DFT results

formula  case  theory  remark  TS energy referenced to the separated reactants, neutral dangling bond and gas-phase H2 [eV]
a Ga dangling bond (backed by three N) near the interface of Si3N4 on GaN(1-100)  0.7 Å into the GaN from interface 1, total charge 0, reaction: Ga• + H2 → Ga-H + H  HSE  one path at one site in one model; a doubtful saddle; no saddle lies above both ends; not checked against measurements  1.74